First-principles data

m-hafnium dioxide, V_O-Sr_Hf complex, in its lowest form at each charge | HSE06 (remark: not checked against measurements) | lowest principal value of the elastic dipole (positive if it expands the crystal) (charge 0) 9.0 eV | middle principal value of the elastic dipole (positive if it expands the crystal) (charge 0) 10.8 eV | highest principal value of the elastic dipole (positive if it expands the crystal) (charge 0) 16.6 eV
4H-silicon carbide, V_C-Si_C complex, in its lowest form at each charge | HSE06 (remark: not checked against measurements) | lowest principal value of the elastic dipole (positive if it expands the crystal) (charge +2, Fermi level at the valence band top) 12.8 eV | middle principal value of the elastic dipole (positive if it expands the crystal) (charge +2, Fermi level at the valence band top) 21.9 eV | highest principal value of the elastic dipole (positive if it expands the crystal) (charge +2, Fermi level at the valence band top) 26.7 eV
θ-aluminium oxide, V_Al-Hf_Al complex, in its lowest form at each charge | DD-r2SCAN (remark: not checked against measurements) | lowest principal value of the elastic dipole (positive if it expands the crystal) (charge -2, Fermi level at the valence band top) -20.4 eV | middle principal value of the elastic dipole (positive if it expands the crystal) (charge -2, Fermi level at the valence band top) 15.5 eV | highest principal value of the elastic dipole (positive if it expands the crystal) (charge -2, Fermi level at the valence band top) 21.6 eV
cubic boron nitride, Zn_i, in the lowest form on its migration path | r2SCAN (remark: not checked against measurements) | lowest principal value of the elastic dipole (positive if it expands the crystal) (charge 0) 37.0 eV | middle principal value of the elastic dipole (positive if it expands the crystal) (charge 0) 42.9 eV | highest principal value of the elastic dipole (positive if it expands the crystal) (charge 0) 72.6 eV
wurtzite BeO (P63mc), interstitial He, in the lowest form on its migration path | PBEsol (remark: not checked against measurements) | lowest principal value of the elastic dipole (positive if it expands the crystal) (charge 0) 5.4 eV | middle principal value of the elastic dipole (positive if it expands the crystal) (charge 0) 6.0 eV | highest principal value of the elastic dipole (positive if it expands the crystal) (charge 0) 6.0 eV
bixbyite indium sesquioxide (Ia-3, cubic), W_In-C_O complex, in its lowest form at each charge | DD-r2SCAN (remark: not checked against measurements) | lowest principal value of the elastic dipole (positive if it expands the crystal) (charge +3, Fermi level at the valence band top) 0.5 eV | middle principal value of the elastic dipole (positive if it expands the crystal) (charge +3, Fermi level at the valence band top) 5.5 eV | highest principal value of the elastic dipole (positive if it expands the crystal) (charge +3, Fermi level at the valence band top) 8.0 eV
periclase (magnesia), Ga_Mg-B_Mg complex, in its lowest form at each charge | r2SCAN (remark: not checked against measurements) | lowest principal value of the elastic dipole (positive if it expands the crystal) (charge +2, Fermi level at the valence band top) -0.1 eV | middle principal value of the elastic dipole (positive if it expands the crystal) (charge +2, Fermi level at the valence band top) 1.7 eV | highest principal value of the elastic dipole (positive if it expands the crystal) (charge +2, Fermi level at the valence band top) 7.6 eV
cubic boron arsenide, Fe_B, in its lowest form at each charge | HSE06 (remark: not checked against measurements) | lowest principal value of the elastic dipole (positive if it expands the crystal) (charge -1, Fermi level at the valence band top) 13.3 eV | middle principal value of the elastic dipole (positive if it expands the crystal) (charge -1, Fermi level at the valence band top) 13.3 eV | highest principal value of the elastic dipole (positive if it expands the crystal) (charge -1, Fermi level at the valence band top) 15.2 eV
wurtzite gallium(III) nitride (P63mc, hexagonal), Li_Ga-Ge_Ga complex, in its lowest form at each charge | r2SCAN (remark: not checked against measurements) | lowest principal value of the elastic dipole (positive if it expands the crystal) (charge 0) -2.4 eV | middle principal value of the elastic dipole (positive if it expands the crystal) (charge 0) 1.9 eV | highest principal value of the elastic dipole (positive if it expands the crystal) (charge 0) 2.1 eV
cassiterite (stannic oxide), Ir_Sn, in its lowest form at each charge | HSE06 (remark: the supercell may bias an open shell's anisotropy; not checked against measurements) | lowest principal value of the elastic dipole (positive if it expands the crystal) (charge +1, Fermi level at the valence band top) -8.7 eV | middle principal value of the elastic dipole (positive if it expands the crystal) (charge +1, Fermi level at the valence band top) -5.7 eV | highest principal value of the elastic dipole (positive if it expands the crystal) (charge +1, Fermi level at the valence band top) -4.9 eV
alpha-quartz GeO2 (P3121), interstitial Mg, in the lowest form on its migration path | r2SCAN (remark: a rival form or path lies close; not checked against measurements) | lowest principal value of the elastic dipole (positive if it expands the crystal) (charge +2, Fermi level at the valence band top) -2.0 eV | middle principal value of the elastic dipole (positive if it expands the crystal) (charge +2, Fermi level at the valence band top) 2.4 eV | highest principal value of the elastic dipole (positive if it expands the crystal) (charge +2, Fermi level at the valence band top) 3.1 eV
monoclinic ZrO2 (P21/c), C on O's site next to Nb on Zr's site, in its lowest form at each charge | DD-r2SCAN (remark: not checked against measurements) | lowest principal value of the elastic dipole (positive if it expands the crystal) (charge +3, Fermi level at the valence band top) -5.3 eV | middle principal value of the elastic dipole (positive if it expands the crystal) (charge +3, Fermi level at the valence band top) 1.5 eV | highest principal value of the elastic dipole (positive if it expands the crystal) (charge +3, Fermi level at the valence band top) 7.6 eV
CuAu-I ordered InGaAs2, V_In-S_As complex, an ordered alloy, in its lowest form at each charge | DD-r2SCAN (remark: the spin is unsure; not checked against measurements) | lowest principal value of the elastic dipole (positive if it expands the crystal) (charge 0) -14.0 eV | middle principal value of the elastic dipole (positive if it expands the crystal) (charge 0) -9.9 eV | highest principal value of the elastic dipole (positive if it expands the crystal) (charge 0) -3.5 eV
β-Ga2O3 (C2/m), Hf on Ga's site next to N on O's site, in its lowest form at each charge | HSE06 (remark: the pair may not be bound; not checked against measurements) | lowest principal value of the elastic dipole (positive if it expands the crystal) (charge +2, Fermi level at the valence band top) -0.2 eV | middle principal value of the elastic dipole (positive if it expands the crystal) (charge +2, Fermi level at the valence band top) 15.9 eV | highest principal value of the elastic dipole (positive if it expands the crystal) (charge +2, Fermi level at the valence band top) 17.8 eV
C (Fd-3m), Be on C's site next to interstitial H, in its lowest form at each charge | r2SCAN | lowest principal value of the elastic dipole (positive if it expands the crystal) (charge 0) 9.1 eV | middle principal value of the elastic dipole (positive if it expands the crystal) (charge 0) 21.3 eV | highest principal value of the elastic dipole (positive if it expands the crystal) (charge 0) 22.6 eV
sphalerite (zinc(II) sulfide), V_Zn-Ga_Zn complex, in the lowest form on its migration path | HSE06 (remark: not checked against measurements) | lowest principal value of the elastic dipole (positive if it expands the crystal) (charge -1, Fermi level at the valence band top) -3.9 eV | middle principal value of the elastic dipole (positive if it expands the crystal) (charge -1, Fermi level at the valence band top) -3.8 eV | highest principal value of the elastic dipole (positive if it expands the crystal) (charge -1, Fermi level at the valence band top) -3.2 eV